Simulation summary

(101)-oriented α-cristobalite SiO2 with a single-silanol surface concentration of 4.9 × 10¹⁴ cm⁻², Ga atom (in C6H19GaN3; bonded to 3 N, and to O of the surface) of reacted Ga(NMe2)3 (turned into C6H19GaN3 (with H from the slab, on O)), coverage 0.61 per nm²
functional: r2SCAN+rVV10
remark: other products may be lower
shortest Ga–N bond length: 1.83 Å
max. Ga-N bond distance: 2.07 Å
Ga–O(surf) bond length: 1.84 Å
height relative to the topmost heavy atom of the surface before adsorption: 1.4 Å

reduced-density amorphous InGaZnO4 (ρ = 5.53 g cm⁻³), Ga atom (bonded to 4 O; 3.88 Å from the defect) at an O vacancy (charge 0; the missing O was bonded to 1 In and 2 Ga; nearest metals Ga at 1.5 Å, In at 1.7 Å, Ga at 2.5 Å, Zn at 3.3 Å and In at 3.4 Å)
functional: r²SCAN
remark: not checked against measurements; a learned potential made the glass; with the core hole its sign may differ
Ga 1s BE shift (initial state only) vs. mean Ga BE of the defect-free film: -0.38 eV
initial-state Ga 1s core-level binding energy shift relative to the same atom in the defect-free structure: -0.13 eV